Formula, Case, Functional, Remark, Maximum depth d_max of Ar below the topmost host atom (negative above it) [Å], Shortest distance reached between the projectile and any fluorine atom [Å], Shortest distance reached between the projectile and any oxygen atom [Å], Shortest distance reached between the projectile and any silicon atom [Å], Largest kinetic energy acquired by a recoiling O atom of the target [eV], Largest kinetic energy acquired by a recoiling Si atom of the target [eV]
restructured form of amorphous SiO2 with F, "one impact of a neutral 50 eV Ar atom, incident at 30° from the normal, on a line that passes 1.22 Å from F at the top and 0.88 Å from O 3.1 Å below the top, slab at 0 K", r²SCAN molecular dynamics, "one trajectory, not a mean; a learned potential made the glass", 2.38, 1.59, 1.78, 1.65, 5.84, 6.44